Crystal	System	Method	Remark	log10 uptake-rate ratio, Cu(111) over HfO2, at 150 °C (lower bound)	log10 uptake-rate ratio, Cu(111) over HfO2, at 250 °C (lower bound)	log10 uptake-rate ratio, Cu(111) over HfO2, at 350 °C (lower bound)	Upper bound on log10 of the uptake-rate ratio, Cu(111) to HfO2, at 150 °C	Upper bound on log10 of the uptake-rate ratio, Cu(111) to HfO2, at 250 °C	Upper bound on log10 of the uptake-rate ratio, Cu(111) to HfO2, at 350 °C
clean Cu(111) vs. amorphous HfO2 with 6.7 OH/nm²	initial uptake of HfCl4 after the inhibitor 3-hexyne (100 Pa; a full layer wherever it stays), gas-phase precursor at a pressure of 10 Pa	transition-state theory on rev-vdW-DF2//r²SCAN+rVV10 (no better than guessing on published processes)	this method missed its lab check on sticking probabilities; first steps on ideal surfaces, not a film's selectivity; one patch of a glass that a learned potential made; the limits are for a further step that takes 1 s or no time; this approach missed its lab check on selectivity; uptake on Cu(111) is rough; uptake on HfO2 may be too high	-8.8	-13.7	-11.1	0.0	-2.5	-0.1